crystal  method  surface formation energy [J/m2]
ullmannite-type IrSbS(100) surface  r2SCAN meta-GGA  1.2